crystal & space group & functional & result \\
\hline
Ba2(CN2)BrCl & Cm & r2SCAN+rVV10 & per-atom electron population of the occupied Br(4p) states 5.8; band center ε_4p − E$_{VBM}$ of occupied Br states -2.03 eV; per-atom electron population of the occupied Cl(3p) states 5.8; band center ε_3p − E$_{VBM}$ of occupied Cl states -2.21 eV \\
NiIr$_{4}$In$_{5}$ & #123 & r2SCAN meta-GGA & per-atom electron population of the occupied Ni(3d) states 9.0; occupied Ni 3d band centre relative to E$_{F}$ -1.81 eV; per-atom electron population of the occupied Ir(5d) states 8.2; occupied Ir 5d band centre relative to E$_{F}$ -2.59 eV; per-atom electron population of the occupied In(5s) states 1.0; occupied In 5s band centre relative to E$_{F}$ -7.13 eV \\
ZrRhSi & #189 & r2SCAN meta-GGA & per-atom electron population of the occupied Zr(4d) states 3.1; occupied Zr 4d band centre relative to E$_{F}$ -2.70 eV; per-atom electron population of the occupied Rh(4d) states 8.3; occupied Rh 4d band centre relative to E$_{F}$ -3.19 eV; per-atom electron population of the occupied Si(3p) states 3.0; occupied Si 3p band centre relative to E$_{F}$ -3.57 eV \\
AgInSiS$_{4}$ & #82 & r2SCAN meta-GGA & per-atom electron population of the occupied S(3p) states 4.7; band center ε_3p − E$_{VBM}$ of occupied S states -2.63 eV \\